Calculated properties

1. Ba5B4O10F2 (C2/c, no. 15): r²SCAN electronic part of the relative permittivity at the r²SCAN level 2.93
2. ZnCd4Te5 (R3m, no. 160): phonons at Γ and the response to a field (r2SCAN+rVV10) total (electronic + ionic) dielectric constant passed to AMSET 10.6, effective POP energy 21 meV
3. NbLiO3 (Pna21, no. 33): HSE06, of the electrons alone, at long wavelengths linear birefringence 0.128, optical index n 2.120; vs experiment: NbLiO3 (R3c): size of the birefringence = 0.0919 (single crystal, at 600 nm), refractive index = 2.2 (at 1060 nm, 298 K)
4. AlZnCsAs2 (I-4m2, no. 119), temperature: 300: r²SCAN lattice contribution to the c-axis thermal conductivity at 300 K from Boltzmann transport theory at the r2SCAN level 1.31 W/(m·K)